Relaxed structures from a DFT study of these cases:
- an O vacancy with added N near the interface of orthorhombic Hf0.5Zr0.5O2(100) on amorphous Al2O3
- an O vacancy near the interface of orthorhombic Hf0.5Zr0.5O2(100) on amorphous Al2O3

They can include metastable forms and reference structures, such as a clean host or a free molecule. Learned potentials proposed many of the starting structures, and made any amorphous part.

A periodic cell (Al54Hf25NO180Zr25, charge +3), relaxed in r2SCAN:
285
Lattice="11.3069 0 0 0.0483 11.343 0 0 0 24.4208" pbc="T T T"
O 6.211 1.573 0.098
O 7.107 3.957 0.075
O 8.614 6.131 0.145
O 3.617 8.178 0.103
O 7.483 8.728 0.128
O 4.498 10.753 0.1
O 1.391 3.407 0.176
O 4.69 4.473 0.22
O 10.075 10.093 0.37
O 8.958 2.167 0.464
O 11.122 6.454 0.518
O 1.823 10.984 0.521
Zr 6.434 11.066 0.929
Zr 4.139 6.377 1.04
Zr 1.912 1.645 1.139
Zr 8.869 4.261 1.133
Zr 11.095 8.335 1.216
Hf 5.542 3.024 1.444
Hf 1.07 5.066 1.408
Hf 9.872 0.616 1.53
Hf 7.536 7.215 1.486
Hf 3.25 9.719 1.455
O 3.79 1.798 1.811
O 8.178 10.938 1.975
O 10.652 4.018 2.063
O 1.544 8.585 2.065
O 5.926 6.161 2.223
O 9.441 7.913 2.411
O 0.411 1.12 2.494
O 2.795 5.625 2.523
O 5.088 10.195 2.478
O 7.312 3.395 2.562
O 6.071 1.194 2.693
O 3.867 7.981 2.72
O 1.635 3.374 2.774
O 8.371 5.664 2.775
O 10.591 10.246 2.836
O 0.375 6.382 3.106
O 7.097 8.526 3.112
O 2.645 10.919 3.127
O 9.393 1.746 3.207
O 4.878 3.918 3.213
Zr 4.352 0.628 3.698
Zr 8.807 9.653 3.68
Zr 11.145 2.879 3.757
Zr 6.592 5.111 3.833
Zr 2.118 7.41 3.765
Hf 7.553 1.829 4.044
Hf 9.875 6.367 4.043
Hf 3.07 4.07 4.086
Hf 5.322 8.646 4.066
Hf 0.804 10.883 4.073
O 3.168 2.002 4.628
O 9.999 4.332 4.645
O 7.712 11.098 4.627
O 5.437 6.601 4.687
O 0.949 8.845 4.654
O 0.151 1.262 5.131
O 2.411 5.804 5.125
O 9.217 8.087 5.091
O 4.685 10.376 5.129
O 6.937 3.515 5.179
O 5.794 1.288 5.357
O 1.297 3.539 5.387
O 8.085 5.827 5.36
O 3.54 8.113 5.365
O 10.354 10.361 5.409
O 8.849 2.009 5.811
O 4.339 4.268 5.836
O 11.118 6.553 5.812
O 6.614 8.832 5.815
O 2.075 11.058 5.846
Zr 1.951 1.772 6.37
Zr 8.751 4.074 6.36
Zr 4.242 6.342 6.366
Zr 11.013 8.618 6.358
Zr 6.511 10.888 6.356
Hf 9.989 0.612 6.681
Hf 5.501 2.856 6.709
Hf 0.956 5.127 6.678
Hf 7.772 7.408 6.679
Hf 3.26 9.676 6.713
O 6.098 6.247 7.242
O 3.783 1.707 7.302
O 10.578 3.971 7.279
O 1.533 8.545 7.333
O 8.341 10.798 7.297
O 7.276 3.378 7.747
O 2.724 5.63 7.708
O 0.454 1.097 7.754
O 9.535 7.936 7.774
O 5.048 10.171 7.797
O 6.152 1.124 8.023
O 1.597 3.363 8.02
O 8.476 5.656 7.969
O 3.922 7.904 7.955
O 10.708 10.155 8.009
O 9.402 1.74 8.468
O 4.915 3.97 8.473
O 0.368 6.27 8.473
O 7.198 8.496 8.475
O 2.685 10.782 8.51
Zr 2.125 7.33 8.94
Zr 4.378 0.572 9.012
Zr 11.072 2.888 9.018
Zr 6.677 5.114 8.962
Zr 8.899 9.691 8.997
Hf 3.088 3.965 9.267
Hf 9.864 6.371 9.345
Hf 5.39 8.564 9.318
Hf 0.805 10.905 9.276
Hf 7.607 1.858 9.371
O 5.453 6.498 9.826
O 3.185 1.971 9.916
O 7.732 11.141 9.942
O 10.003 4.358 9.965
O 1.202 8.895 10.142
O 2.459 5.659 10.249
O 0.129 1.245 10.339
O 7.048 3.573 10.332
O 9.274 8.109 10.449
O 3.583 7.924 10.509
O 4.683 10.281 10.482
O 8.058 5.879 10.566
O 10.337 10.417 10.574
O 5.752 1.314 10.71
O 1.273 3.539 10.702
O 6.655 8.848 11.077
O 8.873 2.001 11.153
O 4.379 4.111 11.217
O 11.18 6.645 11.194
O 2.029 11.082 11.152
Zr 1.855 1.708 11.514
Zr 4.226 6.109 11.485
Zr 10.984 8.763 11.647
Hf 3 9.435 11.605
Zr 6.604 10.838 11.584
Zr 8.636 4.13 11.656
Hf 0.931 5.141 11.911
Hf 7.837 7.388 11.967
Hf 10.053 0.66 12.142
Hf 5.313 2.618 12.258
O 5.834 6.724 12.47
O 10.513 4.188 12.606
O 2.54 6.171 12.734
O 8.483 10.698 12.664
O 3.396 1.929 12.809
O 1.485 8.56 12.874
O 0.418 1.67 12.96
O 7.081 3.275 12.975
O 8.262 5.698 13.132
O 9.592 8.073 13.148
O 11.137 10.364 13.086
O 5.976 0.656 13.217
O 4.016 8.321 13.344
N 4.208 9.806 13.387
O 7.238 8.437 13.734
O 1.425 3.983 13.818
O 9.462 2.003 13.851
Al 10.991 3.035 13.913
O 2.996 10.438 14.037
Al 2.004 7.163 14.143
Al 5.706 7.618 14.052
Al 8.663 9.544 14.061
Al 2.876 2.912 14.193
O 4.425 3.751 14.17
Al 1.18 9.896 14.212
Al 7.954 2.691 14.37
O 0.324 6.4 14.498
Al 7.723 5.639 14.812
Al 10.153 7.364 14.759
Al 6.371 0.29 14.892
O 5.959 5.999 14.882
Al 4.464 5.102 15.26
O 2.797 5.864 15.296
O 1.704 8.462 15.346
O 7.771 10.527 15.277
O 8.176 4.071 15.442
Al 1.011 4.948 15.432
O 10.112 9.074 15.353
Al 4.197 9.86 15.362
O 6.994 1.783 15.463
O 2.173 2.255 15.566
O 10.856 3.867 15.572
O 5.256 8.427 15.583
O 0.842 10.995 15.62
O 8.882 6.632 15.723
O 5.055 11.3 15.906
Al 1.6 0.999 16.545
Al 11.03 10.01 16.59
Al 9.443 3.91 16.712
O 3.203 9.954 16.771
O 4.405 4.853 17.001
Al 8.189 10.281 16.99
Al 6.115 8.112 17.14
Al 2.192 8.616 17.081
Al 7.341 1.972 17.173
O 1.205 5.25 17.231
O 9.089 2.27 17.314
O 7.855 8.601 17.35
O 9.791 10.882 17.415
O 6.649 6.418 17.467
Al 2.94 5.651 17.605
Al 4.318 11.099 17.622
O 7.26 0.284 17.736
Al 8.566 6.866 17.717
O 2.8 0.797 17.845
O 0.405 1.346 17.796
O 6.446 3.213 17.842
O 3.157 7.372 17.799
O 0.691 9.198 17.829
Al 5.924 4.828 17.944
O 9.062 5.067 17.98
O 5.378 9.462 17.975
O 10.335 7.178 18.246
Al 10.05 1.12 18.348
Al 0.212 5.879 18.595
O 5.064 0.35 19.077
Al 1.624 1.133 19.195
Al 11.332 8.357 19.32
O 3.124 5.372 19.383
O 1.235 7.041 19.449
Al 6.897 0.146 19.465
O 5.848 4.922 19.697
O 8.003 6.799 19.713
Al 5.032 9.239 19.666
O 10.22 2.199 19.806
O 1.688 2.886 19.75
O 10.88 4.796 19.816
Al 3.077 7.268 19.825
O 8.871 0.242 19.874
O 5.029 7.494 19.87
O 3.243 9.223 19.865
Al 9.067 5.155 19.989
O 0.525 11.205 19.984
O 9.81 8.923 20.144
O 8.114 3.742 20.322
Al 3.071 3.89 20.294
O 6.861 1.645 20.381
O 4.463 2.846 20.38
Al 0.112 3.26 20.446
Al 6.324 6.444 20.352
O 6.468 10.054 20.368
O 2.744 0.565 20.513
Al 4.415 1.104 20.51
Al 6.284 3.381 20.529
Al 8.63 2.039 20.64
Al 10.261 10.604 20.666
Al 2.05 10.261 20.759
O 0.816 8.954 20.97
Al 8.907 7.712 21.165
O 9.313 6.01 21.59
O 3.034 7.19 21.802
O 4.997 0.305 21.993
O 2.531 4.31 21.968
O 0.242 2.78 22.141
O 6.417 6.251 22.086
O 7.737 8.71 22.055
Al 6.326 10.32 22.119
O 6.258 3.503 22.32
O 8.767 2.066 22.399
O 0.466 6.364 22.438
Al 0.275 8.121 22.413
O 2.771 10.117 22.428
O 10.283 10.595 22.41
O 5.288 8.907 22.528
Al 2.125 5.916 22.651
Al 3.587 8.574 22.805
Al 1.813 2.994 22.938
O 9.871 8.01 22.91
Al 3.64 0.142 23.141
Al 6.573 7.787 23.11
Al 10.061 6.011 23.302
O 2.749 1.612 23.408
Al 7.335 2.469 23.431
Al 10.207 2.475 23.415
Al 6.06 4.971 23.414
Al 8.846 9.598 23.407
O 7.452 10.897 23.376
O 10.04 4.23 23.779
O 0.821 8.949 23.83
Al 0.255 10.691 23.813
O 11.158 1.107 24.239
O 5.92 6.688 24.337
O 2.408 5.843 24.379

A periodic cell (Al54Hf25NO180Zr25, charge +1), relaxed in r2SCAN:
285
Lattice="11.3069 0 0 0.0483 11.343 0 0 0 24.4208" pbc="T T T"
O 6.197 1.59 0.097
O 7.102 3.969 0.064
O 3.612 8.189 0.105
O 7.491 8.718 0.117
O 4.482 10.774 0.09
O 1.388 3.414 0.171
O 4.684 4.484 0.222
O 8.613 6.13 0.155
O 10.066 10.094 0.371
O 8.947 2.175 0.466
O 11.12 6.458 0.519
O 1.804 10.991 0.522
Zr 6.42 11.088 0.935
Zr 4.136 6.392 1.047
Zr 1.909 1.651 1.138
Zr 8.862 4.265 1.145
Zr 11.092 8.336 1.221
Hf 1.07 5.074 1.415
Hf 9.864 0.626 1.536
Hf 5.537 3.043 1.455
Hf 7.537 7.225 1.494
Hf 3.244 9.736 1.455
O 3.785 1.82 1.805
O 8.166 10.952 1.964
O 10.65 4.03 2.06
O 1.543 8.595 2.06
O 5.924 6.172 2.224
O 9.438 7.927 2.412
O 0.406 1.141 2.492
O 2.794 5.642 2.528
O 5.084 10.214 2.468
O 7.308 3.414 2.562
O 6.064 1.216 2.7
O 3.863 8.002 2.726
O 1.631 3.398 2.783
O 8.367 5.679 2.787
O 10.579 10.272 2.841
O 0.374 6.399 3.104
O 7.093 8.544 3.107
O 2.641 10.944 3.118
O 9.388 1.766 3.205
O 4.874 3.938 3.218
Zr 4.349 0.647 3.714
Zr 8.804 9.667 3.697
Zr 11.144 2.897 3.773
Zr 2.115 7.432 3.781
Zr 6.589 5.135 3.855
Hf 7.552 1.851 4.063
Hf 3.069 4.092 4.107
Hf 9.877 6.381 4.063
Hf 5.323 8.663 4.08
Hf 0.801 10.905 4.083
O 3.171 2.026 4.626
O 9.995 4.346 4.646
O 0.944 8.866 4.64
O 7.712 11.122 4.621
O 5.437 6.621 4.694
O 0.148 1.284 5.128
O 2.413 5.831 5.137
O 9.216 8.104 5.089
O 4.686 10.398 5.125
O 6.936 3.539 5.186
O 5.798 1.313 5.367
O 1.307 3.56 5.406
O 8.09 5.843 5.375
O 3.552 8.136 5.378
O 10.36 10.379 5.412
O 8.845 2.031 5.816
O 4.342 4.297 5.844
O 11.126 6.57 5.813
O 6.619 8.856 5.805
O 2.082 11.084 5.835
Zr 1.954 1.794 6.396
Zr 8.754 4.095 6.395
Zr 4.234 6.374 6.402
Zr 11.017 8.639 6.384
Zr 6.511 10.91 6.378
Hf 9.984 0.624 6.702
Hf 5.5 2.887 6.733
Hf 0.975 5.157 6.715
Hf 7.768 7.432 6.702
Hf 3.26 9.705 6.734
O 3.789 1.728 7.3
O 10.591 3.997 7.283
O 6.09 6.265 7.25
O 1.547 8.57 7.295
O 8.33 10.818 7.295
O 0.456 1.117 7.74
O 2.745 5.66 7.733
O 7.27 3.418 7.76
O 9.533 7.954 7.765
O 5.053 10.207 7.806
O 6.156 1.159 8.027
O 8.466 5.681 7.987
O 3.913 7.957 8.003
O 10.672 10.198 8.007
O 1.621 3.394 8.053
O 9.406 1.775 8.464
O 4.914 3.993 8.496
O 0.39 6.284 8.465
O 7.172 8.521 8.455
O 2.689 10.824 8.498
Zr 4.393 0.605 9.036
Zr 11.098 2.891 9.034
Zr 6.655 5.166 9.007
Zr 2.128 7.395 9.014
Zr 8.879 9.699 9.04
Hf 3.103 4.033 9.34
Hf 0.816 10.869 9.283
Hf 7.611 1.885 9.39
Hf 9.895 6.384 9.353
Hf 5.379 8.607 9.383
O 5.404 6.559 9.836
O 0.972 8.846 9.935
O 7.736 11.18 9.93
O 3.222 2.007 9.951
O 10.022 4.357 9.966
O 0.16 1.241 10.318
O 7.047 3.607 10.341
O 2.472 5.738 10.283
O 9.322 8.111 10.422
O 4.742 10.357 10.515
O 8.082 5.893 10.569
O 3.539 8.079 10.648
O 10.314 10.452 10.602
O 5.779 1.367 10.708
O 1.314 3.536 10.728
O 6.796 8.87 11.018
O 2.043 11.006 11.139
O 8.88 2.01 11.155
O 4.397 4.237 11.249
O 11.172 6.607 11.185
Zr 1.862 1.641 11.523
Zr 4.208 6.298 11.598
Zr 11.051 8.767 11.632
Zr 6.599 10.835 11.596
Zr 8.653 4.14 11.66
Hf 0.919 5.122 11.936
Hf 7.915 7.399 11.985
Hf 3.23 9.608 12.022
Hf 10.035 0.637 12.15
Hf 5.294 2.705 12.212
O 5.963 6.792 12.415
O 10.524 4.147 12.613
O 8.468 10.674 12.681
O 3.408 1.97 12.786
O 2.498 6.089 12.787
O 1.481 8.535 12.815
O 0.41 1.649 12.953
O 7.077 3.275 12.963
O 8.338 5.663 13.129
O 9.713 8.054 13.121
O 11.085 10.364 13.117
O 5.944 0.621 13.202
N 4.909 9.318 13.288
O 3.958 7.999 13.365
O 9.448 1.996 13.869
Al 10.989 3.007 13.927
O 1.415 3.936 13.873
O 7.474 8.25 13.881
O 2.796 10.514 13.883
Al 5.786 7.725 14.032
Al 1.997 7.19 14.124
Al 8.742 9.531 14.078
Al 2.89 2.895 14.215
O 4.414 3.777 14.178
Al 1.158 9.976 14.222
Al 7.937 2.702 14.366
O 0.323 6.362 14.476
Al 10.17 7.341 14.749
Al 7.731 5.672 14.789
O 5.976 6.013 14.824
Al 6.385 0.263 14.861
Al 4.139 9.878 15.029
Al 4.478 5.157 15.232
O 1.573 8.463 15.32
O 7.801 10.528 15.261
O 6.977 1.772 15.445
O 8.137 4.081 15.444
Al 0.993 4.943 15.429
O 2.78 5.88 15.354
O 10.066 9.038 15.394
O 2.229 2.188 15.585
O 10.835 3.853 15.583
O 5.226 8.386 15.601
O 0.731 11.006 15.66
O 8.939 6.574 15.754
O 5.045 11.249 15.806
Al 1.587 0.946 16.536
O 3.21 9.925 16.559
Al 11.004 9.96 16.614
Al 9.413 3.922 16.7
O 4.423 4.878 16.979
Al 2.196 8.635 17.002
Al 8.187 10.264 16.971
Al 6.09 8.104 17.1
Al 7.321 1.962 17.151
O 1.179 5.238 17.233
O 9.07 2.269 17.3
O 7.837 8.593 17.352
Al 2.928 5.67 17.529
O 6.657 6.41 17.461
O 9.782 10.855 17.455
Al 4.317 11 17.504
O 7.256 0.272 17.715
Al 8.56 6.855 17.692
O 2.762 0.659 17.842
O 0.406 1.369 17.796
O 3.099 7.388 17.805
O 0.71 9.181 17.84
O 6.437 3.197 17.854
Al 5.927 4.823 17.926
O 9.038 5.052 18
O 5.336 9.435 17.964
Al 10.048 1.126 18.315
O 10.327 7.163 18.258
Al 0.207 5.862 18.603
O 5.038 0.329 19.003
Al 1.618 1.102 19.179
O 3.109 5.36 19.334
Al 11.335 8.342 19.322
Al 6.861 0.132 19.433
O 1.21 7.011 19.493
Al 5.002 9.23 19.65
O 1.676 2.862 19.745
O 5.839 4.919 19.686
O 7.987 6.794 19.722
O 10.193 2.171 19.801
O 10.864 4.769 19.816
Al 3.052 7.254 19.792
O 8.826 0.223 19.901
O 5.005 7.484 19.866
O 3.222 9.211 19.868
Al 9.049 5.14 19.981
O 0.509 11.196 19.988
O 9.808 8.912 20.144
O 8.097 3.724 20.326
Al 3.053 3.888 20.262
Al 6.306 6.442 20.341
O 6.822 1.631 20.364
O 4.443 2.835 20.352
Al 0.094 3.23 20.431
O 6.434 10.048 20.355
O 2.735 0.555 20.51
Al 4.41 1.085 20.45
Al 6.262 3.372 20.51
Al 8.599 2.011 20.632
Al 10.238 10.599 20.659
Al 2.038 10.253 20.755
O 0.809 8.95 20.978
Al 8.895 7.702 21.154
O 9.306 6 21.588
O 3.029 7.184 21.805
O 2.517 4.308 21.949
O 4.985 0.306 21.962
O 7.729 8.712 22.044
O 0.224 2.772 22.134
O 6.403 6.254 22.08
Al 6.312 10.322 22.105
O 6.232 3.506 22.309
O 8.742 2.063 22.396
O 0.458 6.36 22.446
Al 0.263 8.117 22.415
O 2.763 10.116 22.426
O 10.266 10.591 22.407
O 5.281 8.91 22.533
Al 2.12 5.913 22.648
Al 3.579 8.571 22.8
Al 1.797 2.994 22.927
O 9.86 8.003 22.909
Al 3.634 0.15 23.115
Al 6.568 7.79 23.105
Al 10.052 6.008 23.301
O 2.732 1.613 23.399
Al 7.314 2.483 23.423
Al 10.186 2.475 23.412
Al 6.045 4.977 23.409
Al 8.835 9.597 23.404
O 7.431 10.894 23.373
O 10.027 4.229 23.777
O 0.808 8.951 23.829
Al 0.238 10.693 23.814
O 11.139 1.109 24.234
O 5.912 6.693 24.333
O 2.407 5.847 24.377

A periodic cell (Al54Hf25NO180Zr25, charge +2, net moment 1 μB), relaxed in r2SCAN:
285
Lattice="11.3069 0 0 0.0483 11.343 0 0 0 24.4208" pbc="T T T"
O 7.138 4.025 0.022
O 6.216 1.631 0.084
O 3.639 8.179 0.11
O 7.556 8.685 0.111
O 4.489 10.793 0.105
O 1.401 3.41 0.178
O 4.681 4.516 0.206
O 8.771 6.156 0.218
O 10.074 10.116 0.361
O 8.985 2.176 0.495
O 11.045 6.462 0.466
O 1.804 10.975 0.521
Zr 6.434 11.125 0.937
Zr 1.92 1.637 1.134
Zr 4.156 6.402 1.066
Zr 8.878 4.212 1.172
Zr 11.083 8.468 1.282
Hf 9.88 0.635 1.534
Hf 5.532 3.056 1.453
Hf 1.098 5.038 1.464
Hf 7.537 7.244 1.535
Hf 3.27 9.736 1.462
O 3.795 1.843 1.796
O 8.185 10.95 1.966
O 10.664 4.042 2.073
O 1.56 8.595 2.056
O 5.916 6.192 2.245
O 9.455 7.915 2.42
O 0.414 1.137 2.496
O 7.311 3.411 2.546
O 2.823 5.633 2.534
O 5.108 10.213 2.472
O 6.071 1.226 2.684
O 3.869 8.005 2.731
O 1.637 3.405 2.787
O 8.364 5.675 2.787
O 10.623 10.22 2.808
O 0.382 6.392 3.076
O 7.112 8.542 3.11
O 2.656 10.953 3.105
O 9.399 1.765 3.209
O 4.888 3.941 3.217
Zr 4.365 0.648 3.72
Zr 8.822 9.674 3.715
Zr 11.154 2.889 3.798
Zr 2.123 7.426 3.791
Zr 6.592 5.136 3.874
Hf 7.56 1.848 4.068
Hf 3.088 4.085 4.126
Hf 9.886 6.37 4.071
Hf 5.33 8.665 4.094
Hf 0.825 10.905 4.091
O 3.176 2.022 4.62
O 0.952 8.864 4.63
O 7.714 11.121 4.61
O 10.004 4.341 4.65
O 5.451 6.625 4.704
O 0.156 1.28 5.13
O 2.418 5.826 5.132
O 9.221 8.1 5.085
O 4.69 10.399 5.122
O 6.946 3.537 5.186
O 5.808 1.312 5.359
O 1.315 3.553 5.409
O 8.103 5.84 5.38
O 3.561 8.133 5.374
O 10.359 10.381 5.385
O 8.85 2.028 5.816
O 4.357 4.297 5.839
O 11.138 6.57 5.798
O 6.629 8.857 5.804
O 2.086 11.079 5.826
Zr 1.958 1.791 6.412
Zr 8.755 4.092 6.414
Zr 4.235 6.373 6.414
Zr 11.016 8.637 6.38
Zr 6.516 10.911 6.387
Hf 9.989 0.623 6.707
Hf 5.508 2.882 6.743
Hf 0.97 5.149 6.725
Hf 7.77 7.428 6.714
Hf 3.264 9.701 6.739
O 3.799 1.718 7.286
O 10.592 3.987 7.292
O 6.091 6.266 7.254
O 1.544 8.572 7.28
O 8.339 10.812 7.28
O 0.462 1.112 7.738
O 2.741 5.656 7.719
O 7.275 3.416 7.771
O 9.538 7.955 7.761
O 5.057 10.204 7.796
O 6.165 1.156 8.021
O 8.462 5.681 7.994
O 3.906 7.957 7.997
O 10.679 10.201 7.994
O 1.62 3.389 8.053
O 9.411 1.768 8.468
O 4.909 3.986 8.489
O 0.377 6.283 8.456
O 7.179 8.519 8.467
O 2.69 10.812 8.496
Zr 4.399 0.599 9.034
Zr 11.108 2.875 9.05
Zr 6.637 5.17 9.023
Zr 2.116 7.389 9.006
Zr 8.892 9.704 9.042
Hf 0.823 10.834 9.288
Hf 7.617 1.884 9.4
Hf 3.102 4.027 9.354
Hf 9.887 6.391 9.365
Hf 5.384 8.599 9.382
O 5.386 6.559 9.832
O 3.206 1.984 9.929
O 0.931 8.818 9.917
O 7.733 11.172 9.915
O 10.048 4.362 9.989
O 0.187 1.203 10.313
O 2.448 5.742 10.251
O 7.021 3.6 10.364
O 9.284 8.121 10.425
O 4.741 10.357 10.499
O 8.069 5.89 10.561
O 3.528 8.083 10.648
O 10.313 10.439 10.609
O 5.766 1.369 10.698
O 1.309 3.504 10.729
O 6.718 8.893 11.054
O 8.883 2.005 11.161
O 4.362 4.237 11.225
O 11.123 6.612 11.201
O 2.088 10.932 11.181
Zr 1.879 1.597 11.518
Zr 4.132 6.294 11.62
Zr 6.602 10.896 11.61
Zr 8.636 4.158 11.671
Zr 11.049 8.762 11.651
Hf 0.833 5.078 11.925
Hf 7.864 7.412 11.969
Hf 3.341 9.583 12.035
Hf 10.04 0.627 12.174
Hf 5.322 2.754 12.212
O 5.935 6.73 12.388
O 10.472 4.117 12.658
O 2.403 5.979 12.742
O 8.466 10.691 12.689
O 3.43 1.953 12.759
O 1.536 8.558 12.777
O 0.421 1.644 12.946
O 7.105 3.338 12.985
O 8.328 5.71 13.127
O 9.624 8.094 13.136
O 11.144 10.358 13.102
O 6.085 0.854 13.205
O 3.905 7.803 13.396
N 5.186 10.072 13.359
O 7.282 8.347 13.786
O 9.457 1.949 13.901
O 1.391 3.901 13.888
O 2.941 10.429 13.907
Al 10.991 2.979 13.959
Al 5.649 7.608 14.003
O 4.419 3.76 14.14
Al 2.152 7.191 14.058
Al 8.652 9.52 14.079
Al 2.885 2.877 14.185
Al 1.228 9.929 14.197
Al 7.941 2.673 14.373
O 0.325 6.389 14.458
Al 10.173 7.355 14.737
Al 7.724 5.653 14.782
O 5.96 5.985 14.841
Al 6.347 0.283 14.864
Al 4.214 9.921 15.14
Al 4.469 5.105 15.236
O 2.791 5.837 15.337
O 1.637 8.442 15.285
O 7.76 10.537 15.272
O 8.145 4.074 15.438
Al 0.986 4.977 15.403
O 10.043 9.054 15.383
O 6.979 1.778 15.481
O 5.239 8.439 15.545
O 2.287 2.12 15.552
O 10.838 3.86 15.598
O 0.787 10.98 15.631
O 8.903 6.609 15.726
O 5.047 11.333 15.899
Al 1.621 0.925 16.537
O 3.216 9.946 16.608
Al 11.006 9.975 16.578
Al 9.413 3.926 16.698
O 4.424 4.848 16.983
Al 2.2 8.629 16.978
Al 8.19 10.286 16.972
Al 6.101 8.126 17.067
Al 7.316 1.968 17.18
O 1.181 5.251 17.221
O 9.069 2.284 17.311
O 7.843 8.609 17.338
O 6.64 6.431 17.446
O 9.795 10.877 17.437
Al 2.93 5.662 17.517
Al 4.314 11.035 17.554
O 7.268 0.28 17.749
Al 8.555 6.873 17.669
O 0.424 1.37 17.779
O 3.106 7.384 17.788
O 0.704 9.174 17.805
O 2.774 0.688 17.875
O 6.441 3.199 17.916
Al 5.931 4.835 17.925
O 9.003 5.065 17.983
O 5.344 9.434 17.952
O 10.323 7.158 18.248
Al 10.067 1.144 18.288
Al 0.215 5.869 18.592
O 5.042 0.305 19.051
Al 1.619 1.114 19.19
O 3.103 5.367 19.332
Al 11.333 8.35 19.297
Al 6.878 0.123 19.463
O 1.209 7.022 19.488
Al 5.002 9.242 19.638
O 5.837 4.943 19.684
O 7.978 6.81 19.715
O 10.197 2.153 19.8
O 1.672 2.872 19.753
O 10.852 4.768 19.79
Al 3.054 7.26 19.775
O 8.812 0.212 19.938
Al 9.034 5.14 19.941
O 4.99 7.498 19.879
O 3.219 9.219 19.865
O 0.515 11.195 19.979
O 9.812 8.92 20.123
O 4.44 2.84 20.337
O 8.101 3.716 20.314
Al 3.053 3.896 20.262
Al 6.3 6.465 20.337
O 6.816 1.628 20.388
Al 0.084 3.235 20.421
O 6.433 10.034 20.367
O 2.73 0.567 20.539
Al 4.409 1.093 20.474
Al 6.261 3.375 20.46
Al 8.599 2.003 20.633
Al 10.243 10.601 20.65
Al 2.039 10.256 20.754
O 0.811 8.953 20.978
Al 8.896 7.713 21.133
O 9.295 5.99 21.561
O 3.028 7.181 21.824
O 4.989 0.308 21.981
O 2.526 4.308 21.965
O 7.731 8.724 22.037
O 0.22 2.779 22.129
O 6.394 6.279 22.081
Al 6.315 10.321 22.112
O 6.205 3.537 22.276
O 8.728 2.071 22.405
Al 0.264 8.12 22.407
O 2.757 10.107 22.439
O 10.281 10.592 22.403
O 0.461 6.353 22.451
O 5.289 8.916 22.567
Al 2.126 5.908 22.662
Al 3.586 8.567 22.802
Al 1.793 2.986 22.926
O 9.858 8.001 22.854
Al 3.632 0.144 23.118
Al 6.586 7.804 23.112
Al 10.071 5.974 23.223
O 2.727 1.605 23.407
Al 7.275 2.531 23.364
Al 10.185 2.47 23.403
Al 6.035 4.997 23.382
Al 8.844 9.589 23.386
O 7.429 10.882 23.396
O 10.023 4.218 23.767
O 0.786 8.93 23.849
Al 0.255 10.7 23.79
O 11.155 1.112 24.225
O 2.343 5.884 24.415
O 5.993 6.688 24.361
